First-principles data

Compound, Symmetry, Case, Method, Remark, Result
Fe₃Al₂Sn, P3̄m1, -, PBEsol, -, formation energy -0.17 eV/atom
RhCd₂, P4/mmm, -, LDA, -, theoretical band gap 0.00 eV
AgInSeTe, I2₁2₁2₁, -, LDA, -, volume 29.7 Å³/atom
RbNaCa2P2, P4mm, -, r2SCAN+D4, without LO-TO splitting, highest zone-center phonon frequency 266 cm-1
GeSi7, Pm, -, LDA, -, theoretical band gap 0.20 eV
HfSn2S3Se3, P3m1, -, GW (G₀W₀@PBEsol), -, theoretical smallest direct gap 1.968 eV
BeHg₃TeS₃, R3m, uniaxial strain ε = -0.8% along [11̄00], r²SCAN, -, volume 24.7 Å³/atom
Au₂ZnSiS₄, Pmn2₁, -, r²SCAN, -, mean electronic relative permittivity 6.789; long-wavelength refractive index (mean over directions) 2.606